Q: What does r²SCAN give for Y6CrIn2N3 [C2/m]?
A: The DOS within ~0.4 eV of E_F is 0.518 states/eV per atom, the spin polarisation near the Fermi level is 2.74 %, the highest Γ-point phonon frequency of the simulation cell is 405.0 cm-1, the maximum local spin moment is 4.586 μ_B and the mixing enthalpy with respect to R-3m Y2InN and R-3m Y2CrN is -6.818 meV/atom.

Task: estimate the r2SCAN-L result for HgSbP [R3m] (on the lattice of HgAsP).
Answer: calculated bandgap energy 0.5 eV

Task: estimate the r2SCAN+rVV10 result for CaInSCl [R3m].
Answer: formation energy -1.8 eV/atom

Task: estimate the PET-OMAD-S (machine-learned potential) result for AuAl [P-6m2].
Answer: softest optical mode frequency at q = 0 (negative if unstable) 194.1 cm-1

Task: estimate the r2SCAN+SOC result for BaPdSiGe2 [I4mm].
Answer: DOS within ~0.2 eV of E_F 0.377 states/eV per atom

Q: What does EAM (force field) give for TiCo4Pt [F-43m]?
A: The isotropic shear modulus μ (Hill approximation) is 74.65 GPa, the Young's modulus (Voigt–Reuss–Hill average) is 199.7 GPa, the elastic stiffness coefficient c11 is 282.5 GPa, the elastic stiffness coefficient c12 is 166.4 GPa, the elastic stiffness coefficient c44 is 88.35 GPa and the Poisson's ratio (Hill) is 0.338.

Q: What does HSE06 give for W3Ir [Pm-3n] (remark: doubtful: it includes the strain energy of another functional's geometry)?
A: The formation energy is 0.0 eV/atom.

Task: estimate the GGA-PBEsol result for HfZr2SnO8 [P-42m] (remark: without LO-TO splitting).
Answer: ω_max(Γ) 704 cm-1

Task: estimate the GGA-PBEsol result for magnesium boron nitride [P4/mmm] (at 5 GPa).
Answer: isotropic shear modulus μ (Hill approximation) 47.01 GPa, Young's modulus (Voigt–Reuss–Hill average) 126.7 GPa, elastic stiffness coefficient c11 310.0 GPa, elastic stiffness coefficient c12 40.03 GPa and elastic stiffness coefficient c13 62.74 GPa

Q: What does r2SCAN+D3(BJ) give for delafossite YCuO2 [R-3m] (+1% uniaxial strain along [11-20])?
A: The elastic strain energy is 0.718 meV/atom and the tension-positive uniaxial stress is 1.513 GPa.

Task: estimate the BLYP result for SiSn [I2_13].
Answer: calculated bandgap energy 0.0 eV

Q: What does PBEsol+SOC give for Sc2ZrN3 [P-3m1]?
A: The DOS within ~0.2 eV of E_F is 0.177 states/eV per atom.